With r2SCAN+rVV10 shifted to the HSE06 gap, we obtain for RbK2BiBr6 in R3 a n⊥c (λ = 589 nm) of 1.89 and a refractive index nc at 589 nm of 1.88.

With r2SCAN+rVV10 shifted to the HSE06 gap, we obtain for K3Ta2S11 in C2/c a n (λ = 589 nm, E at 21° to c) of 2.37, a RI at 589 nm (along b) of 2.38 and a 589 nm refractive index along an indicatrix axis inclined at 10° to a of 2.53.

With r2SCAN+rVV10 shifted to the HSE06 gap, we obtain for BaBr4 in P-1 an index of refraction at 589 nm along a principal axis tilted 41° from b of 1.83, a n (λ = 589 nm, E at 23° to c) of 1.85 and a 589 nm refractive index along an indicatrix axis inclined at 44° to a of 3.21.

With r2SCAN shifted to the HSE06 gap, we obtain for Cs2Rb2PuO6 in C2/m a 589 nm refractive index along an indicatrix axis inclined at 9° to a of 1.86, a refractive index at 589 nm for light polarized nearly perpendicular to the ab plane of 1.89 and a RI at 589 nm (along b) of 1.90.

With r2SCAN shifted to the HSE06 gap, we obtain for Li3Ca2TaO6 in C2/m a refractive index at 589 nm for light polarized nearly perpendicular to the ab plane of 1.84, a 589 nm refractive index along an indicatrix axis inclined at 4° to a of 1.89 and a RI at 589 nm (along b) of 1.90.

With r2SCAN+U shifted to the HSE06 gap, we obtain for CoAuO2 in P63/mmc a n⊥c (λ = 589 nm) of 4.58 and a refractive index nc at 589 nm of 3.45.

Calculations on LaHS in P6_3/mmc with r2SCAN shifted to the HSE06 gap yield a n⊥c (λ = 589 nm) of 2.69 and a refractive index nc at 589 nm of 2.62.

Calculations on C12H8AgF6N6P in P-1 with r2SCAN+rVV10 shifted to the HSE06 gap yield an index of refraction at 589 nm along a principal axis tilted 13° from b of 0.83, a n (λ = 589 nm, E at 40° to c) of 1.53 and a 589 nm refractive index along an indicatrix axis inclined at 25° to a of 2.06.

Calculations on C9H13Cl2N3O4PtS in P-1 with r2SCAN+rVV10 shifted to the HSE06 gap yield a 589 nm refractive index along an indicatrix axis inclined at 51° to a of 1.72, a 589 nm refractive index along an indicatrix axis inclined at 39° to a of 1.91 and a n (λ = 589 nm, E at 41° to c) of 2.08.

Calculations on Na2LaNdSe4 in P2/m with r2SCAN+rVV10 shifted to the HSE06 gap yield a n(589 nm) for E ⊥ bc of 2.44, a refractive index nc at 589 nm of 2.61 and a RI at 589 nm (along b) of 2.61.

With r2SCAN shifted to the HSE06 gap, we obtain for ScInWO6 in P-31c a n⊥c (λ = 589 nm) of 2.29 and a refractive index nc at 589 nm of 2.17.

With r2SCAN+U shifted to the HSE06 gap, we obtain for Fe9Al15O32 in C2 a 589 nm refractive index along an indicatrix axis inclined at 17° to a of 1.83, a RI at 589 nm (along b) of 1.85 and a n (λ = 589 nm, E at 27° to c) of 1.86.